Computed values

| formula | symmetry | system | theory | remark | result |
|---|---|---|---|---|---|
| Ag4Cu3Al | R3m | - | PBEsol | - | density of states within about 0.4 eV of the Fermi energy 0.285 states/eV per atom |
| orthorhombic indium sulfide (In2S3) | Pbam, orthorhombic | 2D slab, layer count 2 | LDA | - | direction-averaged hole mass mh (harmonic mean) 0.544 m_e |
| CaAuAl | Pnma | neutral Al-on-Ca antisite, 24-atom cell, from the pure elements | SevenNet-l3i5 (machine-learned potential) | - | formation energy 1.06 eV |
| orthorhombic CdHg4S2Se3 | Imm2, orthorhombic | - | HSE06 | - | computed min. direct gap 0.308 eV; direction-averaged hole mass mh (harmonic mean) 0.087 m_e |
| tetragonal YCuAs2(100) | I4/mmm, tetragonal | 9.6 Å thick | HISS | - | work function Φ 4.53 eV |
| tetragonal Sr3PbTe4 | P4/mmm, tetragonal | Sr_Pb^0, pure-element reservoirs, 32-atom supercell | r2SCAN | - | formation energy -3.06 eV |
| tetragonal Pd3AuCu4Sn4 | I4mm, tetragonal | - | r2SCAN | doubtful | density of states within about 0.4 eV of the Fermi energy 0.396 states/eV per atom |
| TiMoSe3Te | P3m1 | neutral Te-on-Ti antisite, 24-atom cell, from the pure elements | rVV10 | - | formation energy 4.15 eV |
| tetragonal V2Te | P4/nmm, tetragonal | N_Te, 1 out of 8 | PET-OMat-S (machine-learned potential) | doubtful: it includes the strain energy of another functional's geometry | substitution energy -1.39 eV |
| rhombohedral VTe2H | R3m, rhombohedral | 2D slab, number of layers: 1 | TASK | - | conduction band minimum below the vacuum level 3.70 eV |
| CoPdNi2 | P4/mmm | - | EAM (force field) | - | GH 55.68 GPa; Young's modulus (Voigt–Reuss–Hill average) 149.3 GPa; stiffness matrix element C11 255.0 GPa; stiffness matrix element C12 85.67 GPa; stiffness matrix element C13 136.8 GPa; stiffness matrix element C33 181.7 GPa |
| Li7TaO6 | R3 | Si substituting for Li (site 3 of 3), 3.57% Si | DD-r2SCANH | doubtful: differences from other cells or methods may come from unequal k-meshes, smearings or other settings | largest on-site spin moment 0.405 Bohr magnetons |
| trigonal Ga3NPSb(11-20) | P3m1, trigonal | 3.7 Å thick | r2SCAN+SOC | - | surface energy γ 0.15 J m⁻² |
| V2Mo13 | P-1 | (010) surface, 12.7 Å film | r2SCAN | - | surface energy γ 3.23 J m⁻² |
| orthorhombic V12Ga3Sn | Pmmm, orthorhombic | neutral vanadium-on-Ga antisite defect (site 2 of 2), 32 atoms per supercell | HSE06 | - | density of states within about 0.4 eV of the Fermi energy 0.891 states/eV per atom |
| CsLiHgSe2 | C2/m | neutral Cs interstitial, 30-atom cell, from the pure elements | r2SCAN+D3(BJ)-ATM | - | formation energy 1.76 eV |
| orthorhombic BaVO3Cl | Pnma, orthorhombic | S_Cl, 1 out of 8 | PBEsol | doubtful: two programs disagree under PBEsol | largest on-site spin moment 0.701 Bohr magnetons |
| orthorhombic ordered Sb2Se0.5Te2.5 | Imm2, orthorhombic | - | r2SCAN+rVV10 | - | computed E_gap 0.00 eV |
| triclinic Zr2Mo6S15Cl | P1, triclinic | - | HSE06+D3(BJ) | - | density of states within about 0.4 eV of the Fermi energy 0.147 states/eV per atom |
| Co3Ni2Ag3 | Cmmm | - | r2SCAN | - | density of states within about 0.4 eV of the Fermi energy 0.741 states/eV per atom; spin polarisation near the Fermi level -62.96 %; largest on-site spin moment 2.065 Bohr magnetons; orbital part of the moment on the most strongly magnetic element 0.080 Bohr magnetons |
| tetragonal Zr2TiNbN4 | P4mm, tetragonal | - | vdW-DF3-opt2 | - | density of states within about 0.2 eV of the Fermi energy 0.370 states/eV per atom |
| HfTa4Nb5 | P4/mmm | - | PET-OMat-S (machine-learned potential) | - | GH 19.28 GPa; Young's modulus (Voigt–Reuss–Hill average) 55.56 GPa; stiffness matrix element C11 202.6 GPa; stiffness matrix element C12 134.3 GPa; stiffness matrix element C13 135.0 GPa; stiffness matrix element C33 204.5 GPa |
| MgRuO4 | P21/c | (001) surface, 5.0 Å film | PBEsol | - | surface energy γ 0.98 J m⁻² |
| trigonal ThNiAl | P31m, trigonal | Pb_Al, 1 out of 9 | r2SCAN | - | density of states within about 0.4 eV of the Fermi energy 0.530 states/eV per atom |
| monoclinic Cs2In2As2O(110) | C2/m, monoclinic | 12.1 Å thick | PBEsol | - | surface energy γ 0.43 J m⁻² |
| hexagonal Zr3Nb2MoN6 | P-6m2, hexagonal | Vac_N^0 (site 2 of 3), 48 atoms per supercell | HISS | - | density of states within about 0.4 eV of the Fermi energy 0.343 states/eV per atom |
| VOF2 | Pnn2 | Mn substituting for V, 1 in 8 | HSE06 | doubtful: it includes the strain energy of another functional's geometry | substitution energy 5.04 eV |
| tetragonal Hf5RuRh4 | P4/mmm, tetragonal | - | PBEsol | - | lowest ω_opt(Γ) (< 0 if imaginary) 43.75 cm^-1 |
| orthorhombic Zr2PdSi2 | Immm, orthorhombic | - | r2SCAN | - | V/N 17.0 Å^3/atom |
| monoclinic strontium mononitride (SrN) | C2/m, monoclinic | C_N (6-fold site), 1 out of 16 | r2SCAN | - | unit-cell parameter a 13.51 Å; cell parameter along the b axis 3.793 Å; length of lattice vector c 6.794 Å; avg. dopant–NN distance (6 neighbors) 2.692 Å; change in average atomic volume 1.033 % |
| orthorhombic In5PAs3Sb(010) | Imm2, orthorhombic | 8.7 Å thick | HSE06 | - | conduction band minimum below the vacuum level 3.81 eV |
| V5W11 | P4/mmm | neutral W vacancy (site 1 of 4), 32-atom cell | r2SCAN | - | average outward displacement of the defect's nearest neighbors -0.064 Å; maximum atomic displacement in the host lattice 0.064 Å |